According to PBEsol with a finer k-mesh on r²SCAN+rVV10 geometries, the short-circuited W(110)/Pca2_1-Hf₀.₅Zr₀.₅O₂(001)/W(110) heterostructure (8 cation planes thick, ordered alloy, bcc W strained to fit the film, single domain, polarization counted from cubic fluorite, with Si in place of all the outermost cations at its top interface, at the bottom electrode) (remark: the same calculation in r2SCAN+rVV10 missed its lab check; an interface reacted; includes any change in the interface's bonding) has a change in electron Schottky barrier height on polarization reversal (P away from minus toward the electrode) of -0.44 eV.
At the r²SCAN+rVV10 level, a shorted FeCAP made of (001)-oriented Pca21 ZrO₂ and (111)-oriented, vanadium-terminated VN electrodes (film thickness 8 cation planes, misfit strain taken up by rock-salt VN, sharp interfaces, no domain walls, P measured from cubic fluorite) (remark: this method missed its lab check; the electrode is strained by up to 5.0%; includes any change in the interface's bonding) shows a change in electron Schottky barrier height on polarization reversal (P away from minus toward the electrode) of -0.20 eV, a thick-film-scaled change in the interfacial barrier EC − EF on ferroelectric switching (P away from minus toward the electrode) of -0.18 eV and a screening length λ_eff of -0.015 angstrom.
At the PBEsol on r²SCAN+rVV10 geometries level, a slab of Pca2_1 ZrO₂(111) in contact on both sides with the Si face of short-circuited CoSi₂(111) electrodes (6 cation planes in the film, lattice mismatch taken up by straining the CaF2-type CoSi₂, sharp-interface monodomain model, polarization relative to the cubic fluorite parent) (remark: the same calculation in r2SCAN+rVV10 missed its lab check; includes any change in the interface's bonding) shows a change in electron Schottky barrier height on polarization reversal (P away from minus toward the electrode) of -0.10 eV.
At the LDA on r²SCAN+rVV10 geometries level, the Pt(111)/w-Al₀.₆₇Sc₀.₃₃N(0001)/Pt(111) capacitor in short circuit (8 cation planes thick, ordered alloy with zigzag chains of the rarer cation, at +1% biaxial strain, fcc Pt strained to fit the film, abrupt single-domain model) (remark: the same calculation in r2SCAN+rVV10 missed its lab check; includes any change in the interface's bonding) shows a change in electron Schottky barrier height on polarization reversal (P away from minus toward the electrode) of -0.17 eV.
According to PBEsol with a finer k-mesh on r²SCAN+rVV10 geometries, a P4mm PbTiO₃(001) ferroelectric capacitor with SrO-terminated SrRuO₃(001) top and bottom electrodes in short circuit (ferroelectric thickness 17 cation layers, TiO₂ terminal planes, -2% strain along both in-plane axes, cubic perovskite SrRuO₃ contacts strained to match the film, ideally abrupt interfaces, one domain) (remark: the same calculation in r2SCAN+rVV10 missed its lab check; sensitive to spin; carriers spilled into the film in r2SCAN+rVV10, so barriers and fields reflect a pinned band edge, not the interface; includes any change in the interface's bonding) has a change in electron Schottky barrier height on polarization reversal (P away from minus toward the electrode) of 1.80 eV.
According to RPBE on r²SCAN+rVV10 geometries, a shorted capacitor of tetragonal (P4mm) KNbO3 (001) between Ir-ended IrAl(001) electrodes (17 cation planes thick, ending in NbO2, CsCl-type IrAl strained to fit the film, abrupt single-domain model) (remark: the same calculation in r2SCAN+rVV10 missed its lab check; the electrode is strained by up to 6.1%; sensitive to the k-mesh; carriers spilled into the film in r2SCAN+rVV10, so barriers and fields reflect a pinned band edge, not the interface; includes any change in the interface's bonding) has a change in electron Schottky barrier height on polarization reversal (P away from minus toward the electrode) of 0.58 eV.
At the RPBE on r²SCAN+rVV10 geometries level, the Mo(110)/w-AlN(0001)/Mo(110) capacitor in short circuit (thickness 10 cation planes, bcc-Mo strained in plane to the ferroelectric, atomically sharp interfaces, monodomain) (remark: the same calculation in r2SCAN+rVV10 missed its lab check; includes any change in the interface's bonding) shows a change in electron Schottky barrier height on polarization reversal (P away from minus toward the electrode) of -0.62 eV.
According to TASK on r²SCAN+rVV10 geometries, a wurtzite Al₀.₆₇Sc₀.₃₃N(0001) film sandwiched between Ti-terminated TiC(111) electrodes under short-circuit conditions (8 cation planes in the film, cation-ordered with zigzag chains of the minority species, lattice mismatch taken up by straining the rock-salt TiC, sharp-interface monodomain model) (remark: the same calculation in r2SCAN+rVV10 missed its lab check; the electrode is strained by up to 7.1%; a band edge is near the Fermi level in r2SCAN+rVV10, so carriers may spill into the film; includes any change in the interface's bonding) has a change in electron Schottky barrier height on polarization reversal (P away from minus toward the electrode) of 0.55 eV.
According to LDA on r²SCAN+rVV10 geometries, a P4mm BaTiO₃(001) ferroelectric capacitor with SrO-terminated SrRuO₃(001) top and bottom electrodes in short circuit (17 cation planes thick, ending in TiO2, cubic perovskite SrRuO3 strained to fit the film, abrupt single-domain model, with Hf in place of all the outermost cations at its top interface, at the top electrode) (remark: the same calculation in r2SCAN+rVV10 missed its lab check; a band edge may be pinned at the Fermi level; includes any change in the interface's bonding) has a change in electron Schottky barrier height on polarization reversal (P away from minus toward the electrode) of 0.59 eV.
According to PBEsol with a finer k-mesh on r²SCAN+rVV10 geometries, a shorted capacitor of tetragonal (P4mm) PbTiO3 (001) between Pt(001) electrodes (17 cation planes thick, ending in TiO2, fcc Pt strained to fit the film, abrupt single-domain model, with Zr in place of all the outermost cations at its top interface, at the bottom electrode) (remark: the same calculation in r2SCAN+rVV10 missed its lab check; a band edge is near the Fermi level in r2SCAN+rVV10, so carriers may spill into the film; includes any change in the interface's bonding) has a change in electron Schottky barrier height on polarization reversal (P away from minus toward the electrode) of 0.51 eV.
According to LDA on r²SCAN+rVV10 geometries, a wurtzite GaN(0001) film sandwiched between Ta-terminated TaN(111) electrodes under short-circuit conditions (single-domain film of 8 cation layers, rocksalt TaN strained to the film lattice) (remark: the same calculation in r2SCAN+rVV10 missed its lab check; an interface reacted; a band edge is near the Fermi level in r2SCAN+rVV10, so carriers may spill into the film; includes any change in the interface's bonding) has a change in electron Schottky barrier height on polarization reversal (P away from minus toward the electrode) of 0.48 eV.
At the LDA on r²SCAN+rVV10 geometries level, a shorted capacitor of wurtzite Al0.75Sc0.25N (0001) between Hf(0001) electrodes (8 cation planes thick, ordered alloy with zigzag chains of the rarer cation, hcp Hf strained to fit the film, single domain) (remark: the same calculation in r2SCAN+rVV10 missed its lab check; an interface reacted; includes any change in the interface's bonding) shows a change in electron Schottky barrier height on polarization reversal (P away from minus toward the electrode) of -0.69 eV.